| crystal | symmetry | system | functional | remark | result |
|---|---|---|---|---|---|
| Ca7Cu8NiO16 | Pmm2 | (101) surface | r2SCAN meta-GGA | may be polar | surface energy 1.14 J/m2 |
| Al3ReO6 | R-3 | - | r2SCAN meta-GGA | - | rigidity modulus 155 GPa; elastic modulus (E) 388 GPa |
| Cd2HoNbO6 | P2_1, No. 4 | - | r2SCAN meta-GGA | - | ionisation energy of a hydrogen-like donor 17.9 meV; donor Bohr radius 16.3 angstrom; static relative permittivity ε_r screening a point charge 24.7 |
| D022 HfAl3 | I4/mmm | - | r2SCAN meta-GGA | - | ρ 6.33 g/cc; cohesion energy 4.71 eV atom⁻¹; D(E_F) 0.289 per eV per atom |